DFT results

compound; case; functional; DOS within ~0.2 eV of E_F [states/eV per atom]
fluorite-type AuGa2; (111) surface, slab thickness = 14.0 Å; r2SCAN; 0.376